DFT results

crystal	symmetry	theory	remark	ΔEf [eV/atom]	experiment
GaIn2YN4	P3m1, no. 156	PET-MAD-S 1.6 (machine-learned potential)	-	-0.56	-
Si3CO8	C2, no. 5	DFT (PBEsol)	-	-2.37	-
Ru2Pd2Ca2Si3Ge	C2, no. 5	DFT (PBEsol)	-	-0.77	-
TaK3Te4	I-43m, no. 217	DFT (r2SCAN)	-	-0.96	-
strontium zinc oxysulfide	P63mc, no. 186	DFT (PBEsol)	-	-1.88	-
GaSeS	Pmna, no. 53	PET-MAD-S 1.6 (machine-learned potential)	-	-0.58	-
Pb3ZnSeTe3	Pm	MACE-MPA-0 (machine-learned potential)	-	-0.38	-
PdLaTe	P-6m2, no. 187	SG4	-	-1.21	-
SiO2	I-42d	hybrid DFT (HSE06)	doubtful: it includes the strain energy of another functional's geometry	-2.93	SiO2 (alpha, P3121): formation enthalpy = -910.94 kJ/mol (298 K)
Ag2KRbSe2	P-3m1, no. 164	DFT (LDA)	-	-0.71	-
MgHfAu2	Fm-3m	DFT (LDA)	-	-0.63	-
Ti2Sn3S4Se6	P3m1	rev-vdW-DF2	-	-0.69	-
PdInSn	P63mc	DFT (r2SCAN)	-	-0.31	-
Ta2SrK2O7	I4/mmm, no. 139	SCAN+rVV10	-	-3.07	-
ordered Ba1.5Ca2.5Cd	P1, no. 1	MACE-MPA-0 (machine-learned potential)	-	-0.11	-
FeCo4	R-3m	DFT (PBEsol)	-	0.04	-
AuMgBi	R-3m	PET-OMat-S (machine-learned potential)	-	-0.29	-
Ba2LaNbO6	R-3	DFT (PBEsol)	-	-3.10	-
AgScS2	P-3m1, no. 164	hybrid DFT (HSE06)	doubtful: it includes the strain energy of another functional's geometry	-1.39	-
GaMoB4	P6/mmm, no. 191	rSCAN	-	0.04	-
AgSF6	Fm-3m, no. 225	hybrid DFT (HSE06)	-	-1.34	-
TaAg3SSe3	R3m, no. 160	r2SCAN+D3(BJ)-ATM	-	-0.49	-
Sn3Cu2Sc3	P-62m, no. 189	DFT (PBEsol)	-	-0.52	-
Ta2VTiO8	Imm2, no. 44	BEEF-vdW	-	-2.79	-